Calculated properties

| Crystal | Method | Remark | Dielectric layer mass density [g/cm3] | Relative permittivity of the insulating film at optical frequencies |
|---|---|---|---|---|
| amorphous Al0.8Hf0.2O1.6 on Si | DFT-r2SCAN | a learned potential made the glass; this method failed its lab check | 4.668 | 3.088 |
| 4H-SiC covered by Ti0.9B0.1O1.95 | DFT-r2SCAN | a learned potential made the glass | 2.812 | 3.910 |
| amorphous Al0.8Nb0.2O1.7 on Si | DFT-r2SCAN | a learned potential made the glass; this method failed its lab check | 3.214 | 2.945 |
| amorphous Al0.9P0.1O1.6 on GaN | DFT-r2SCAN | a learned potential made the glass | 2.654 | 2.449 |
| 4H-SiC covered by Nb0.6Zr0.4O2.3 | DFT-r2SCAN | a learned potential made the glass | 4.204 | 4.158 |
| Si3Ge covered by AlO1.29N0.14 | DFT-r2SCAN | a learned potential made the glass; this method failed its lab check | 3.122 | 2.936 |
| ML MoSe2 covered by AlO0.33N0.78 | DFT-r2SCAN | a learned potential made the glass; this method failed its lab check | 3.034 | 3.930 |
| ML MoS2 covered by Al0.9La0.1O1.5 | DFT-r2SCAN | a learned potential made the glass; this method failed its lab check | 3.393 | 2.827 |
| GaN covered by Sc0.8Zn0.2O1.4 | DFT-r2SCAN | a learned potential made the glass | 4.066 | 4.214 |
| ML MoS2 covered by Sc0.9Al0.1O1.5 | DFT-r2SCAN | a learned potential made the glass; this method failed its lab check | 3.614 | 4.056 |
| 3C-SiC covered by Al0.7Y0.3O1.5 | DFT-r2SCAN | a learned potential made the glass; this method failed its lab check | 3.710 | 3.046 |
| ML MoS2 covered by Sr0.8Si0.2O1.2 | DFT-r2SCAN | a learned potential made the glass; this method failed its lab check | 4.058 | 2.974 |
| GaN covered by Al0.7Ga0.3O1.5 | DFT-r2SCAN | a learned potential made the glass | 3.604 | 2.867 |
| AlGaAs2 covered by Ti0.7Y0.3O1.85 | DFT-r2SCAN | a learned potential made the glass; this method failed its lab check | 3.979 | 4.417 |
| GaSb covered by Ti0.7Ta0.3O1.56N0.39 | DFT-r2SCAN | a learned potential made the glass; this method failed its lab check | 4.847 | 5.199 |
| GaAs covered by Ti0.8Al0.2O1.9 | DFT-r2SCAN | a learned potential made the glass; this method failed its lab check | 3.165 | 4.156 |
| SiGe covered by Ti0.8Si0.2O2 | DFT-r2SCAN | a learned potential made the glass; this method failed its lab check | 2.712 | 3.551 |
| amorphous Ti0.9La0.1O1.95 on 4H-SiC | DFT-r2SCAN | a learned potential made the glass | 3.689 | 4.467 |
| Ge covered by Nb2Si2O9 | DFT-r2SCAN | a learned potential made the glass; this method failed its lab check | 3.014 | 2.962 |
| GaN covered by Nb0.7B0.3O2.2 | DFT-r2SCAN | a learned potential made the glass | 3.275 | 3.493 |
| InAlAs2 covered by Nb0.7Si0.3O2.35 | DFT-r2SCAN | a learned potential made the glass; this method failed its lab check | 3.338 | 3.371 |
| 4H-SiC covered by Ti0.7Si0.3O2 | DFT-r2SCAN | a learned potential made the glass | 2.544 | 3.260 |
| GaN covered by Al0.8Ga0.2O1.5 | DFT-r2SCAN | a learned potential made the glass | 3.468 | 2.853 |
| GaN covered by Nb0.8La0.2O2.3 | DFT-r2SCAN | a learned potential made the glass | 4.329 | 3.998 |